Formula; Space group; System; Theory; min. phonon freq. (15% tensile strain, small-supercell q-points, excl. Γ acoustic modes, imaginary if < 0) [THz]
Ge; P63/mmc; hexagonal-diamond structure, in tension along [0001], other stresses relaxed; r2SCAN; 1.56